First-principles data

## tetragonal rutile SnO2
r2SCANh results
calculated energy gap: 2.79 eV
lab value: band gap = 3.6 eV (bulk)

## Ho2PoS2 [No. 71]
r2SCAN+rVV10 results
remark: 4f levels left out
calculated energy gap: 1.84 eV

## Mg4VO5 [No. 87]
r²SCAN results
calculated energy gap: 2.04 eV

## KCaP3O9 [No. 188]
HSE results
calculated energy gap: 7.04 eV

## PbFCl-type LaSF
HSE results
calculated energy gap: 2.41 eV
lab value: optical gap = 3.0 eV (tetragonal, PbFCl type, diffuse reflectance)

## Ca7Zr4ReO16 [No. 1]
r²SCAN results
calculated energy gap: 1.14 eV

## Nb4Ni4Si7 [I4/mmm]
r²SCAN results
calculated energy gap: 0.00 eV

## Zn2GeTe4 [No. 121]
HSE06+D3 results
calculated energy gap: 1.06 eV

## Mg2InPN4 [Pmn21]
G0W0 with spin-orbit coupling results
calculated energy gap: 3.63 eV

## La4B6O15 [No. 15]
HSE results
calculated energy gap: 6.53 eV

## WN2 [No. 181]
HSEsol results
calculated energy gap: 1.61 eV

## PbTb4Te3 [No. 221]
r2SCAN+rVV10 results
remark: 4f levels left out
calculated energy gap: 0.00 eV